Calculated properties

formula  space group  functional  result
ordered BeTe$_{0.5}$Se$_{0.5}$  P-4m2  r2SCAN  highest Gamma-point phonon wavenumber of the calculated cell 590.6 cm⁻¹
ordered ZnTe$_{0.5}$S$_{0.5}$  P-4m2  PBE  highest Gamma-point phonon wavenumber of the calculated cell 256.0 cm⁻¹; ΔH$_{mix}$ relative to ZnTe (F-43m) and ZnS (F-43m) 63.96 meV/atom
SiGeO4  C2221  r2SCAN  highest Gamma-point phonon wavenumber of the calculated cell 1120 cm⁻¹; ΔH$_{mix}$ relative to SiO$_2$ (P43212) and GeO$_2$ (P43212) 11.66 meV/atom
GeN$_4$Si$_2$  Fd-3m  PBEsol  highest Gamma-point phonon wavenumber of the calculated cell 927.1 cm⁻¹; ΔH$_{mix}$ relative to Si$_3$N$_4$ (Fd-3m) and Ge$_3$N$_4$ (Fd-3m) -55.11 meV/atom
HfN$_2$O$_2$W  C2/m  MACE-MPA-0+D3(BJ) (machine-learned potential)  highest Gamma-point phonon wavenumber of the calculated cell 864.1 cm⁻¹
scandium orthoniobate  Cmc2$_1$  MACE-MPA-0 (machine-learned potential)  highest Gamma-point phonon wavenumber of the calculated cell 928.5 cm⁻¹
CaHfO$_6$PbTi  I-4  SevenNet-l3i5+D3(BJ) (machine-learned potential)  highest Gamma-point phonon wavenumber of the calculated cell 798.5 cm⁻¹
3C-carborundum  -  GFN1-xTB (tight binding)  highest Gamma-point phonon wavenumber of the calculated cell 712.9 cm⁻¹; enthalpy of mixing ΔH$_{mix}$ with respect to pure Fd-3m silicon and Fd-3m carbon 27.36 meV/atom
Rb2KCrF6  Fm-3m  PBEsol  highest Gamma-point phonon wavenumber of the calculated cell 545.5 cm⁻¹; largest single-site spin moment (m$_{max}$) 2.791 Bohr magnetons
F$_3$LiMg  Cmcm  PET-MAD-S 1.6 (machine-learned potential)  highest Gamma-point phonon wavenumber of the calculated cell 539.6 cm⁻¹
Al$_8$CoCuPtRh  Cmmm  PET-OMat-S (machine-learned potential)  highest Gamma-point phonon wavenumber of the calculated cell 382.7 cm⁻¹
BST 50/50  I4mm  PBE  highest Gamma-point phonon wavenumber of the calculated cell 770.5 cm⁻¹